Calculated properties

ωB97M-V//r2SCAN+rVV10 predicts that BF3/α-quartz SiO2(0001) (bare, Si–O–Si-terminated) (coverage 0.70 per nm², intact) (remark: not checked against measurements) has a binding energy to the surface (negative if bound) of -0.29 eV.